{"formula": "rhombohedral bismuth telluride", "sg": "R3̄m", "case": "Mn_Bi center, 1 in 14", "xc": "LDA", "net μ_spin per cell [μ_B]": 4, "maximum atom-resolved spin moment [μ_B]": 4.078}
{"formula": "Ge₉C", "sg": "R3m", "case": "(112̄0) face, 5.8 Å film", "xc": "HSE06", "remark": "doubtful: it includes the strain energy of another functional's geometry", "E_surf [J/m²]": 0.78}